- gas-phase dissociation AlCl2(OEt)⁺ → AlCl2⁺ + OEt: ωB97M-V//ωB97X-D3(BJ) (remark: not checked against measurements; a structure keeps a stray imaginary mode) D(0 K) 2.57 eV
- gaseous ZrF4(NH3)⁻, doublet, anion of: amminetetrafluorozirconium: ωB97X-D3(BJ) (remark: the ion is at best metastable) θ_max(F–Zr–N) 166 degrees
- amorphous SiO2 with 4.1 OH per nm², reaction O-H* + HfCl4 → O-HfCl3* + HCl at a full inhibitor layer of butanoic acid (bound by nPrCOOH + OH* → C4H7O2* + H2O; 3.4 per nm²), 1.45 nm² cell: ωB97M-V//r2SCAN+rVV10 (remark: not checked against measurements; from a constrained structure, not a true saddle; one patch of a glass that a learned potential made; the slab has a lower form) transition-state energy relative to the separated reactants 0.25 eV, barrier height measured from the adsorbed state 2.04 eV, TS energy on the inhibited surface relative to that on the uninhibited surface, each at its best site 0.97 eV
- H-terminated Si(111) (one H per surface Si atom), etch step (*Si)Si(OH)3 + H2O2(g) → *Si(OH) + Si(OH)4(g) (H2O2 breaking the last Si-Si back bond; once the site has reacted with 2 H2O), periodic slab with a lateral area of 1.15 nm²: HSE06-D3(BJ)//r2SCAN+rVV10 (remark: its k-points omit Γ, so the gap may be too wide; may include the relief of strain in an etched pit) computed thin-slab band gap including surface states after the reaction step and removal of any gaseous product 1.92 eV, highest occupied eigenvalue of the reacted slab, referenced to the vacuum level, with no gas-phase products present -5.34 eV, lowest unoccupied eigenvalue of the reacted slab, referenced to the vacuum level, with no gas-phase products present -3.42 eV
- one Al atom on unsupported monolayer 1H-MoS₂ with a 21.8° tilt boundary of pentagon-heptagon pairs, Mo-Mo bonded: RPBE on r2SCAN+rVV10 geometries (remark: the same calculation in r2SCAN+rVV10 missed its lab check; the top is a crossing of two electronic states) transition-state energy relative to the isolated atom, for passage through the sheet -2.69 eV, energy at the top of the pass-through path measured from the adatom state on the pristine monolayer -1.70 eV
- NO adsorbed on TiN(111) with O occupying all sites of the next N layer, non-dissociative adsorption, θ = 1.08 nm⁻²: r2SCAN+rVV10 (remark: not checked against measurements; an idealized termination; a bond of the surface opens) adsorption energy (negative if bound) -1.04 eV
- a-Al₂O₃ with a surface OH coverage of 7.2 per nm², full inhibitor layer of ethanethiol (bound by EtSH + OH* → C2H5S* + H2O), 1.11 nm² surface unit cell, packing density 4.5 molecules/nm²: HSE06-D3(BJ)//r2SCAN+rVV10 (remark: r2SCAN+rVV10 missed its lab check on layers' densities and losses; one patch of a glass that a learned potential made; the full layer is unfavourable at 200 °C and 100 Pa; the slab has a lower form) average ΔE of reaction per molecule 0.00 eV, reaction energy for returning the most weakly bound molecule to the layer -0.06 eV
- two-atom system of uncharged Re and Au in free space, ΔE = E_pair − ΣE_atom, lowest electronic state identified: scalar-relativistic LDA (remark: not checked against measurements) two-body interaction energy at 0.45 Å separation 7763.0 eV, two-body interaction energy at 0.5 Å separation 5423.0 eV, two-body interaction energy at 0.6 Å separation 2765.9 eV, two-body interaction energy at 0.7 Å separation 1525.0 eV, two-body interaction energy at 0.8 Å separation 876.8 eV, two-body interaction energy at 0.9 Å separation 519.2 eV
- rutile GeO₂, magnesium atom occupying a germanium lattice site (MgGe): r2SCAN with HSE06 band edges + a polaron self-interaction correction ZPL of the conduction-band-to-defect transition (initial charge state -1) 2.43 eV, reorganisation energy λ for electron capture by a centre of charge -1 1.15 eV, avg. phonon energy (e⁻ capture at q = -1) 65 meV, HR factor S, lower limit (e⁻ capture, charge state -1) 17.8, classical barrier height Eb for radiationless electron capture at defect charge -1 0.36 eV, emission FWHM at 300 K for electron capture in charge state -1 0.70 eV
- Ruddlesden-Popper Ba2TiO4, (001) film at -2% biaxial strain, space group I4/mmm, the ideal Ruddlesden-Popper cell's axes a ≤ b: PBEsol (remark: the same calculation in PBEsol on the r2SCAN+rVV10 structure missed its lab check) optical dielectric constant along the a axis 5.42, bb component of the electronic dielectric tensor 5.42, optical permittivity ε∞ along c 4.99
- two-atom system of uncharged Co and Re in free space, most stable electronic state found, plus sign indicates excess positive charge on the Re side: scalar-relativistic r2SCAN μ at 0.7 Å separation 0.98 D, μ at 0.8 Å separation 0.96 D, μ at 0.9 Å separation 0.90 D, μ at 1 Å separation 0.82 D, μ at 1.1 Å separation 0.90 D, μ at 1.2 Å separation 0.01 D
- Rh in Fm3̄m, shear plane (001), shear direction [100], remaining stresses zero: RPBE (remark: not checked against measurements) engineering shear strain γ at the ideal shear strength 14 %
- GaAs, copper atom occupying a gallium lattice site (CuGa), charge state -2, free-carrier scattering neglected, defect concentration 1 × 10²⁰ cm⁻³: HSE06 (partly with r2SCAN force constants) + T-matrix and Boltzmann transport (remark: the same calculation in r2SCAN missed its lab check on dopants that give free carriers; the defect's scattering is probably a little low; the change in the bonds probably reaches beyond the atoms calculated) average inverse relaxation time for phonon-defect scattering at 0.5 THz (force-constant change ΔK only) 0.012 ns⁻¹, average inverse relaxation time for phonon-defect scattering at 1 THz (force-constant change ΔK only) 0.23 ns⁻¹, average inverse relaxation time for phonon-defect scattering at 1.5 THz (force-constant change ΔK only) 2.2 ns⁻¹, average inverse relaxation time for phonon-defect scattering at 2 THz (force-constant change ΔK only) 18 ns⁻¹, average inverse relaxation time for phonon-defect scattering at 3 THz (force-constant change ΔK only) 32 ns⁻¹, average inverse relaxation time for phonon-defect scattering at 4 THz (force-constant change ΔK only) 2.0 ns⁻¹
- WSi₂ in I4/mmm, tin atom occupying a tungsten lattice site (SnW): optB86b-vdW on r2SCAN geometries (remark: not checked against measurements; may not be converged with the cell's size) Sn impurity formation energy, referenced to bulk Sn and bulk W 5.87 eV
- TaC in Fm3̄m, N randomly substituted for C, C-site fraction 24%, overall site fraction 12.0/100, no phonons, direction-averaged: PBEsol + Kubo-Greenwood (remark: not checked against measurements) ρ_res 19.6 micro-ohm cm, ρ_res/c (c = defect concentration) 1.6 μΩ cm per % of sites
- Si(110) surface with H termination, reaction H* + H* → H2(g) (recombinative desorption) at two bonded surface atoms (Si-H and Ge-H), 1.25 nm² slab cell: rev-vdW-DF2//r2SCAN+rVV10 (remark: r2SCAN+rVV10 missed its lab check on barriers; a higher saddle may lie on the way; other bonds change too; the surface rearranged as it relaxed) barrier height 2.21 eV, reverse barrier height with respect to the products in their adsorbed state 0.75 eV
- neutral aqueous hydrolysis of GeH(SiH₃)(OH)–SiH₃ (a cluster mimicking SiGe) at the Ge–Si bond, 3 further explicit waters, in pure water, a second alternative to the lowest path found, direct path with no adduct: PBE0-D3(BJ)/SMD//B3LYP-D4 (remark: this method missed its lab check; ωB97M-V's barriers for Ge and SiGe are far above those from measured etch rates) Gibbs energy of activation at 25 °C taken as the largest increase from the reactants or any preceding minimum 161.7 kJ mol⁻¹
- a-InGaZnO₄ (cooling rate 270 K/ps), O atom (bonded to 1 In and 2 Ga; to 2 In and 2 Ga without the defect; 2.60 Å from the defect) at interstitial H (charge +1; as a hydroxyl; nearest metals Zn at 2.4 Å, Zn at 2.5 Å, Zn at 2.6 Å, Ga at 2.6 Å and In at 2.6 Å): r2SCAN (remark: not checked against measurements; a learned potential made the glass; without the cell's charged background, about 0.2 eV higher per unit of positive charge; with the core hole its sign may differ) initial-state O 1s core-level binding energy shift relative to the O average in the defect-free film -0.01 eV, O 1s binding energy shift without final-state effects, relative to the same atom in the absence of the defect 0.06 eV
- gas-phase protolysis Co(acac)2 + HCl → Co(acac)Cl + Hacac, Hacac: acetylacetone (enol), acac: acetylacetonate: ωB97X-D3(BJ) molar reaction entropy ΔrS at T = 298 K and p = 1 bar 51.0 J/(mol K), ΔZPE of reaction 11.8 kJ mol⁻¹
- MoOF₄* + B* -> MoOF₃* + BF* on Mo (110): harmonic transition-state theory on rev-vdW-DF2 (remark: this method missed its lab check on barriers) 200 °C forward rate constant per site at unit coverages, log10(k/s⁻¹) 6.1, 300 °C forward rate constant per site at unit coverages, log10(k/s⁻¹) 7.3, 400 °C forward rate constant per site at unit coverages, log10(k/s⁻¹) 8.1, log₁₀(k_−1/s⁻¹), reverse step, per site with θ = 1 for each reacting adsorbate, T = 300 °C -2.1
- amorphous In-Ga-Zn oxide (In:Ga:Zn = 2:1:1), O atom (bonded to 1 In and 2 Zn; to 2 In and 2 Zn without the defect; 3.18 Å from the defect) at an O vacancy (charge 0; the missing O was bonded to 2 In and 2 Zn; nearest metals In at 1.3 Å, In at 1.8 Å, Zn at 2.3 Å, Zn at 2.7 Å and Ga at 3.5 Å): r2SCAN (remark: not checked against measurements; a learned potential made the glass; includes a lasting rearrangement of the glass; with the core hole its sign may differ) initial-state O 1s core-level binding energy shift relative to the O average in the defect-free film -0.04 eV, O 1s binding energy shift without final-state effects, relative to the same atom in the absence of the defect -0.27 eV
- the gas-phase dissociative ionization e⁻ + HCHO → CH2⁺ + O + 2 e⁻: B2GP-PLYP-D3(BJ)//ωB97X-D3(BJ) (remark: not checked against measurements) 0 K thermochemical threshold energy 17.81 eV
- wurtzite Al₀.₆₇Sc₀.₃₃N carrying Be on the cation sublattice at 2.08% site occupancy and O on the anion sublattice at 2.08% site occupancy, no applied stress, one quasirandom Al₃₁Sc₁₆BeN₄₇O supercell, lowest-energy route found for polarity inversion of 48 f.u., path unconstrained: LDA (remark: not checked against measurements) energy barrier for polarization reversal 58.3 meV per formula unit
- bare W(110), reaction C4H9* + H2O → C4H10 + OH* at a full inhibitor layer of butanethiol (bound by BuSH → C4H9* + S* + ½ H2; 2.7 per nm²), 1.48 nm² cell: optB88-vdW//r2SCAN+rVV10 (remark: r2SCAN+rVV10 missed its lab check on layers' densities and losses; includes a rearrangement of the surface) barrier height measured from the adsorbed state 0.81 eV